First-principles data

HSE06 hybrid DFT run on monoclinic HfO2, (Sn_Hf + Sn_Hf) complex, charge -1, spin 1/2, about C1 symmetry, nucleus: O with 3 Hf at 2.14 to 2.19 Å and 1 Sn at 2.30 Å, 2.3 Å from the atom with the most spin (remark: this charge is never the stable one) finished: Fermi contact hyperfine coupling a_iso of ¹⁷O = -110 MHz, ¹⁷O dipolar hyperfine coupling T (A∥ = a_iso + 2T) = -13.3 MHz, CQ(¹⁷O) = -0.93 MHz, electric field gradient asymmetry parameter = 0.20, N↑ − N↓ in the atom's Voronoi cell = 0.100 electrons, l = 0 projected spin population in the atom's PAW sphere = 0.012 electrons